Computed values

Q: What does PBEsol give for the ordered Ge0.5Si0.5O2 (001) surface (P21, monoclinic) (7.0 Å thick)?
A: The EA is 5.13 eV.

Q: What does PBE give for CdHgSTe (Pmm2, orthorhombic) (biaxial ε_∥ = +2% on (001) ≡ {001}_tet)?
A: The unit-cell edge length a is 4.550 Å, the unit cell dimension b is 4.560 Å and the c-axis lattice parameter is 6.109 Å.

Q: What does PBEsol give for the (11-20) facet of CdSnSb2 (cadmium tin antimonide) (P3m1, trigonal) (4.6 Å thick)?
A: The surface formation energy is 0.33 J/m2.

Task: estimate the PBE result for the alpha-gallium oxide (0001) surface (11.2 Å thick).
Answer: valence band maximum below the vacuum level 6.96 eV